Computed values

LiNbO3-type MgSiO₃ (112̄0) surface, 7.3 Å thick / PBE / VBM depth below vacuum 6.65 eV
HfSeTe (P3̄m1), 2D slab, 2-layer / PBE+D3(BJ) / average DOS within approximately ±0.2 eV of the Fermi level 0.225 states/eV per atom
ZnBaF₄ (110) surface (Cmc2₁), 8.0 Å thick / PBEsol / computed energy gap 4.53 eV
wurtzite GaP (P63mc), (10-10) surface, 13.4 Å film / PBE+D3(BJ) / conduction band minimum below the vacuum level 3.78 eV; vs expt.: GaP (cubic, F-43m): electron affinity 4 eV
Sc3Al2N5 (R-3m), Cd substituting for Al, 1 in 8 / PBE / lattice parameter a 3.110 Å / lattice parameter c 37.89 Å / average bond length at the dopant site (6 nearest neighbors) 2.284 Å / relative variation of the volume per atom 2.597 %
tetragonal PdO (P42/mmc), neutral O interstitial, 32-atom cell / PBE / maximum host-atom displacement Δr_max 0.262 Å
PtPdGe2 (Pmn21), (100) surface, 5.5 Å film / r2SCAN / electron work function 4.64 eV
BiGaZr₂ (010) surface (Amm2), 7.8 Å thick / PBE / electron work function 3.90 eV
AgLi₃ (110) surface (Fm3̄m), 9.1 Å thick / PBEsol / ⟨dNN⟩ 2.745 Å / film thickness (nucleus to nucleus) 7.447 Å / shortest interatomic distance d_min 2.709 Å
Ga₂In₂PAs₂Sb (Pmm2) / PBEsol / mass per unit volume 5.343 g cm⁻³ / ⟨dNN⟩ 2.503 Å / lattice parameter a 4.188 Å / lattice constant b 8.393 Å / lattice parameter c 5.939 Å / avg. distance from In to its 4 NNs 2.638 Å
AlIn3Sb2Bi2 (Fmm2) / PBE+D3 (remark: doubtful: it includes the strain energy of another functional's geometry) / mixing energy relative to In₂SbBi and Al₂SbBi in the P4mm structure 17.73 meV per atom
PtNiAl2 (P4/mmm), (110) surface, 6.3 Å film / PBEsol / electron work function 4.80 eV